Calculated properties

Mo (Im-3m), ordered alloy with Cd on 1 of 16 Mo sites, neutral Mo15Cd cell of symmetry Pm-3m / DFT-r2SCAN (remark: good to about 1 Å³) / solute-induced change in volume ΔV per atom of cadmium, referenced to the pure matrix 3.5 Å3
amorphous In-Zn oxide (In:Zn = 1:5), Zn atom (bonded to 4 O at 1.94 to 2.05 Å), defect-free, quenched sample 4 / HSE06 on r²SCAN geometries (remark: such values missed their lab check; a learned potential made the glass) / nuclear quadrupole coupling constant C_Q of ⁶⁷Zn 15.7 MHz
In-Ga-Zn oxide (amorphous, 3:1:2 metal atomic ratio), O atom (neighbours In at 2.12 Å (which has 5 O), Zn at 2.15 Å (4 O), In at 2.17 Å (6 O), In at 2.29 Å (6 O)), melt-quench model no. 6, without defects, 1 eV smearing, energy calibration from the experimental ZnO peak position / LAK with a full core hole on r²SCAN geometries (remark: not checked against measurements; a learned potential made the glass) / σ<sub>peak</sub> (O K-edge absorption, 1st of 2 peaks) 1.07 Mb / σ<sub>abs</sub> at O K-edge peak 2 of 2 0.66 Mb
polar o-ZrO<sub>2</sub> co-doped on the cation sublattice with Ge (3.12%) and Ti (3.12%), fully relaxed, one Zr<sub>30</sub>GeTiO<sub>64</sub> SQS, uniform shift-across (SA) switching path through Pbcm, O passing through the cation planes / DFT-PBEsol (remark: the same calculation in r2SCAN+rVV10 missed its lab check; real films switch at far lower fields) / forward intrinsic coercive field (maximum-slope estimate from the switching path) 14.6 MV/cm / E<sub>c</sub>,int from the path's maximum slope, backward direction 14.6 MV/cm
In-Ga-Zn oxide (amorphous, 2:1:3 metal atomic ratio), O vacancy holding one H (charge 0; with one electron trapped on metals) / HSE06 on r²SCAN geometries (remark: not checked against measurements; a learned potential made the glass; such forms are almost never the stable ones; most sites may ionize in a larger cell; some sites aren't minima in HSE06; some sites have a separate and much higher structure than the next lower charge's) / average overall EPR linewidth (standard deviation) from In, Ga and H hyperfine interactions for 10 sites 255.1 mT / lowest root-mean-square width of the overall ESR hyperfine envelope from In, Ga and H nuclei among 10 sites 17.4 mT / highest root-mean-square width of the overall ESR hyperfine envelope from In, Ga and H nuclei among 10 sites 563.8 mT / standard deviation (1σ) across 10 sites of the overall rms ESR linewidth from In, Ga and H hyperfine coupling 193.8 mT
N adatom on the Ru(0001) surface with an initial CO areal density of 9.8 nm⁻², surface cell area 1.02 nm² / rev-vdW-DF2 (remark: this method missed its lab check on clean surfaces) / ΔE<sub>f</sub> [NH<sub>3</sub>(g)/H<sub>2</sub>(g) reference] 0.21 eV / adsorption energy difference from the bare surface (positive if weaker) 0.58 eV
interstitial Zn in amorphous Ta<sub>50</sub>C<sub>25</sub>N<sub>25</sub>, initially placed in the largest voids and relaxed, averaged over sites / DFT-r2SCAN (remark: this method missed its lab check; a learned potential made the glass; single hops understate the barrier to diffusion) / E<sub>m</sub> of the easiest single hop 1.53 eV / saddle-point solution energy of the lowest-barrier hop vs. bulk Zn 2.53 eV
centrosymmetric orthorhombic (Pbcn) HfO<sub>2</sub> with Ca dopants on 6.25% and Nb dopants on 12.5% of the metal sites, fully relaxed, single Hf<sub>26</sub>Nb<sub>4</sub>Ca<sub>2</sub>O<sub>64</sub> SQS / r²SCAN+rVV10 / effective coordination number around Nb 5.4 / mean bond distance of Nb to its bonded neighbours 1.979 Å / effective coordination number around Hf 5.8 / mean bond distance of Hf to its bonded neighbours 2.081 Å / effective coordination number around Ca 6.0 / mean bond distance of Ca to its bonded neighbours 2.300 Å
α-cristobalite SiO2(101) with 4.9 single silanols per nm², etch step (*CH2)SiF3 + HF(g) + NH3(g) → *CH3 + NH3(g) + SiF4(g) (HF breaking the last Si-C back bond, with NH3 as the proton's relay), 1.63 nm² cell / HSE06-D3(BJ)//r²SCAN+rVV10 (remark: r2SCAN+rVV10 missed its lab check on barriers; a barrierless path may exist; a higher saddle may lie on the way; the saddle covers only a later part of the step) / transition state energy E<sub>TS</sub> referenced to the free reactants 0.01 eV
c-boron phosphide, Sr<sub>B</sub> defect / DFT-HSE06 (remark: not converged with the cell's size; not checked against measurements) / (+/0) donor level above the valence band 0.47 eV / (+/0) donor level below the conduction band 1.49 eV / (0/-) acceptor level above the valence band 1.07 eV / (0/-) acceptor level below the conduction band 0.89 eV
a-In-Ga-O (cation ratio In:Ga = 3:1), Ga atom (bonded to 4 O; 3.92 Å from the defect) at an O vacancy (charge 0; the missing O was bonded to 3 In; nearest metals In at 1.6 Å, In at 2.2 Å, In at 2.6 Å, In at 2.8 Å and Ga at 3.0 Å) / HSE06 on r²SCAN geometries (remark: such values missed their lab check; a learned potential made the glass) / C_Q(⁷¹Ga) 11.7 MHz
hydroxylated α-Al<sub>2</sub>O<sub>3</sub>(0001) slab bearing 15.3 bridging OH per square nanometer of surface, those unreacted O-H bonds that were held in place (17 per cell) around the step O-H* + SiCl4 → O-SiCl3* + HCl, cell area 1.4 nm² / finite-field PBEsol (remark: not checked against measurements; the product may have lower forms; each bond is taken as a local mode) / integrated molar absorption coefficient summed over their IR stretching bands (after the step, field normal to the surface) 86 km/mol
zirconium diboride (No. 191), Pt<sub>B</sub> defect, rich limits from the elemental reference phases or the onset of spontaneous vacancy formation, neglecting secondary compound phases / optB86b-vdW on r²SCAN geometries (remark: not checked against measurements; may not be converged with the cell's size) / heat of solution of bulk platinum at the Zr-rich limit 2.13 eV / heat of solution of bulk platinum at the B-rich limit 3.71 eV
Si dangling bond with three N back-bonds where Sb replaces the Si, near the Si<sub>3</sub>N<sub>4</sub>/Al<sub>0.25</sub>Ga<sub>0.75</sub>N interface on the polar faces, amorphous Si<sub>3</sub>N<sub>4</sub> on Al<sub>0.25</sub>Ga<sub>0.75</sub>N(000-1) (N face), interface no. 2, 5.1 Å from the interface into the Si<sub>3</sub>N<sub>4</sub> / DFT-HSE06 (remark: one site in one model; this method missed its lab check) / isotropic hyperfine coupling constant A<sub>iso</sub> of the 121Sb nucleus with the most spin density, charge state -1 -154.6 MHz
third intermediate in the aqueous cleavage of the Si-N bond of SiF3-NHSiH3 (a cluster model of silicon nitride) by water, 2 further explicit waters, in pure water, associative path; at this point: adduct / ωB97M-V/SMD//B3LYP-D4 / Si–N(leaving group) Wiberg bond index 0.77 / charge of the central Si in Knizia's intrinsic atomic orbital scheme 1.97 e / IAO charge on the leaving N -1.20 e / Si-O Wiberg bond order (new bond) 0.63
4H-silicon carbide (No. 186), interstitial hydrogen paired with a vanadium dopant on a silicon site, lowest formation energy configuration for each q / DFT-HSE06 (remark: not checked against measurements) / relaxation volume in charge state +2 with the Fermi level at the valence band maximum 6.5 Å3 / relaxation volume for q = +2, E<sub>F</sub> at the CBM 7.3 Å3 / rate of change of the formation energy with equibiaxial tensile strain in (001), charge +2, Fermi level at the top of the valence band -253 meV/% / strain derivative of the defect formation energy under uniaxial tension along [100], charge state +2, Fermi level at the VBM -100 meV/%
interstitial F in amorphous In-Zn oxide (In:Zn = 2:1), at a site where it rests at charge -1 as a fluoride ion, with F bonded to Zn at 2.07 Å, In at 2.12 Å, Zn at 2.49 Å, Fermi level at the conduction band minimum, against ½F2 / DD-PBE0 (remark: a learned potential made the glass; not checked against measurements; one site in one model; includes a lasting rearrangement of the glass) / E<sub>form</sub>, charge state -1 -3.38 eV
(111)-oriented rock-salt SrO/BaO superlattice, alternating slabs of 3 and 1 cation planes, no applied stress, R-3m, pseudocubic basis (a ≤ b ≤ c) / DFT (LDA) (remark: not checked against measurements) / lattice parameter along the a axis 5.161 Å / lattice parameter b 5.161 Å / c-axis lattice constant 5.161 Å / formula-unit volume 34.37 Å3 / maximum absolute deviation of the lattice angles α, β, γ from 90° 0.2 °
V_O in a monoclinic-HfO<sub>2</sub>(010) stack between Mo(110) electrodes, 4-fold Hf-coordinated site in m-HfO<sub>2</sub>, 6.6 Å from the electrode's outermost plane at interface 2, 9.4×10¹³ cm⁻² / LAK (remark: one site in one model; only metastable here) / q at E<sub>F</sub> of the electrode 0.00 e / number of electrons transferred from the defect to the electrode (Bader) 0.02
wurtzite cadmium sulfide, Au<sub>Cd</sub> defect, under the most favourable growth conditions for the dopant, Δμ_Au = 0 eV and Δμ_Cd = -1.39 eV relative to the elemental phases / r²SCAN+rVV10 with HSE06 band edges + a polaron self-interaction correction (remark: not checked against measurements) / defect formation energy at the valence band maximum (q = 0) 1.33 eV
In3AlAs4 (P-43m), Br on As's site, an ordered alloy / r²SCAN+rVV10 with HSE06 band edges / most positive stable charge state 2 e / minimum stable charge state 0.00 e
O vacancy in the vicinity of the a-SiO<sub>2</sub>/a-Hf<sub>0.5</sub>Zr<sub>0.5</sub>O<sub>2</sub> interface, 1.2 Å from interface 1 on the amorphous Hf<sub>0.5</sub>Zr<sub>0.5</sub>O<sub>2</sub> side / DFT-r2SCAN (remark: one site in one model; a metastable level in HSE06; a nearby site is lower; a lower state of another sort isn't counted; a lower structure may be missing; the same calculation in HSE06 missed its lab check) / trap energy E<sub>T</sub> − E<sub>V</sub> for the +2/+1 transition, with respect to the a-Hf<sub>0.5</sub>Zr<sub>0.5</sub>O<sub>2</sub> valence band 3.22 eV
isolated Na atom adsorbed on the basal plane of single-layer 1T-SnS<sub>2</sub> / r²SCAN+rVV10 (remark: this method missed its lab check on barriers; may depend on the cell and k-mesh) / ΔE<sub>hop</sub>, easy direction 0.118 eV
HF-induced Si–N bond scission at the Si(OH)<sub>2</sub>-NH unit of the silicon nitride model ring Si(OH)<sub>2</sub>NH(SiH<sub>2</sub>NH) in water, 3 additional explicit water molecules, 1 M etchant, direct pathway without adduct formation / r²SCAN-D4/SMD//B3LYP-D4 (remark: this method missed its lab check; ωB97M-V's Si-N barriers are far below those from measured etch rates) / overall free-energy barrier ΔG‡ (25 °C, largest climb from the reactants or any earlier minimum) 18.7 kJ mol⁻¹ / log₁₀(k<sub>TST</sub>/s⁻¹) per bond (25 °C, [etchant] = 1 M) 9.5